First-principles data

B on Ga's site next to Fe on Ga's site in wurtzite GaN (P63mc) (charge +1, spin 3, about C1 symmetry, nucleus: Ga with 4 N at 1.94 to 1.96 Å, 3.18 Å from the atom with the most spin) was studied in PBEsol on HSE06 geometries (remark: a state with opposed spins is lower; not HSE06's ground state), where its ⁶⁹Ga quadrupole coupling constant equals 5.91 MHz and its atomic spin population (Voronoi partitioning) equals 0.014 electrons.